1. Ca5MnP4 (calcium manganese phosphide) (space group Cm, #8), (010) surface plane, 6.1 Å thin film: PBEsol (remark: not the ground state) ionization energy 3.28 eV
2. β-nickel(II) pyrophosphate (110) surface, 5.0 Å thin film: vdW-DF-cx (remark: not the ground state) ionization energy 6.32 eV
3. CaAl2Si2-type BaMg2As2 (11-20) surface (space group P-3m1, #164), 6.7 Å thin film: PBEsol ionization energy 3.90 eV
4. AsSe2 (space group C2/m), sheet, 2 layers: optB88-vdW (remark: doubtful) ionization energy 5.00 eV
5. Al3PAs2 (space group Cmc21), (110) surface, 11.9 Å film: HSE06 ionization energy 6.00 eV
6. ZrPtSSe3 (space group Cm, #8), two-dimensional crystal, 1 ML: LDA+SOC (remark: doubtful) ionization energy 5.50 eV
7. SrZnBiH (strontium zinc bismuth hydride) (space group P3m1, #156), (11-20) surface plane, 6.7 Å thin film: r2SCAN+D4 ionization energy 4.32 eV
8. PbCdSn2S4 (lead cadmium tin sulfide) (space group Pm, #6), two-dimensional crystal, 2L: rVV10 (remark: doubtful: this method may have relaxed the cell to another structure than the given one) ionization energy 3.69 eV
9. TaS2H (space group R3m, #160), two-dimensional crystal, 4L: SCAN (remark: doubtful) ionization energy 6.50 eV
10. GeSi6C (space group R3m), (11-20) surface, 3.7 Å film: LDA ionization energy 5.17 eV
11. Cs2GeCl4Br2 (100) surface (space group I4/mmm, #139), 11.1 Å thin film: r2SCAN ionization energy 6.90 eV
12. BaAg2GeS4 (space group I222), (001) surface, 4.0 Å film: LDA ionization energy 5.89 eV
13. RhNbSe2Te2 (space group Pm, #6), two-dimensional crystal, 1 ML: LDA (remark: doubtful) ionization energy 5.32 eV
14. RbZnP (rubidium zinc phosphide) (space group P-6m2, #187), (11-20) surface plane, 10.1 Å thin film: SG4 ionization energy 3.22 eV
15. Tl2Pd3Se4 (thallium palladium selenide) (space group Fmmm, #69), (110) surface plane, 10.8 Å thin film: LDA ionization energy 5.15 eV
16. Mg2Zn3S5 (magnesium zinc sulfide) (space group I-4m2, #119), (100) surface plane, 7.7 Å thin film: PBEsol ionization energy 6.25 eV